First-principles data

Compound, Space group, Functional, Mean atomic volume [A^3/atom]
triclinic Hg4Cd2SeS5, "P1, #1", MACE-MPA-0+D3(BJ) (machine-learned potential), 26.4
LaYRhCu, F-43m, DFT-PBEsol, 21.2